First-principles data

1. rhombohedral ordered Ge0.125Si0.875 in R3, #146, point defect As_{Ge}, site fraction 1/4: PBEsol substitution energy 0.1 eV
2. trigonal CdZn5O6 in P3m1, #156, point defect Ag_{Zn} (site 2 of 5), site fraction 1/20: r2SCAN substitution energy 4.1 eV